Calculated properties

r²SCAN+U run on tetragonal MnTi2O4 (space group I4_1/a), (001) slab, Mn-terminated, with 2 O beneath, from the bulk band edges finished: valence band maximum below the vacuum level = 4.31 eV
HSE06 hybrid DFT run on CdBeTe2 (space group I-42d), (101) surface, ending in half a plane of Te over Cd, from the bulk band edges finished: valence band maximum below the vacuum level = 5.24 eV
r2SCAN meta-GGA run on Bi2SiO5 (space group Cmc21), (310) surface, ending in O over O, from the bulk band edges finished: valence band maximum below the vacuum level = 6.78 eV
HSE06 hybrid DFT run on orthorhombic La4Bi2S9 (space group Pnma), (201) slab, LaS-terminated, with S and La beneath, from the bulk band edges finished: valence band maximum below the vacuum level = 6.04 eV
HSE06 hybrid DFT run on 21R-carborundum, (01-12) slab, Si-terminated, with C, Si, C and Si beneath, from the bulk band edges finished: valence band maximum below the vacuum level = 6.46 eV; vs experiment: SiC (cubic, F-43m): ionisation energy = 7 eV (photoemission threshold)
HSE06 hybrid DFT run on orthorhombic distrontium silicate (space group Fddd), (001) slab, terminated by 2 O, with Sr2Si beneath, from the bulk band edges finished: valence band maximum below the vacuum level = 7.13 eV
HSE06 hybrid DFT run on orthorhombic NaIO2F2 (space group Cmcm), (111) slab, terminated by a half layer of NaF2, with O beneath, from the bulk band edges finished: valence band maximum below the vacuum level = 8.30 eV
r2SCAN meta-GGA run on cubic ordered Sr0.25Ca0.75F2 (space group Pm-3m), (110) slab, Ca2F4-terminated, with SrCaF4 beneath, from the bulk band edges finished: valence band maximum below the vacuum level = 7.88 eV
r²SCAN+rVV10 run on monoclinic C6H4Cl2CuN2S (space group P2_1/m), (100) slab, terminated by 2 Cl, with C4N2H2S beneath, from the bulk band edges finished: valence band maximum below the vacuum level = 7.21 eV
HSE06 hybrid DFT run on stannite copper cadmium tin sulphide (space group I-42m), (110) slab, CdSnS2-terminated, with Cu2S2 beneath, from the bulk band edges finished: valence band maximum below the vacuum level = 5.52 eV
r²SCAN+U run on monoclinic AgNiF5 (space group C2/c), (100) slab, F-terminated, with F and AgNiF beneath, from the bulk band edges finished: valence band maximum below the vacuum level = 8.52 eV
r2SCAN meta-GGA run on orthorhombic CuTaS3 (space group Pnma), (102) slab, S-terminated, with S beneath, from the bulk band edges finished: valence band maximum below the vacuum level = 5.84 eV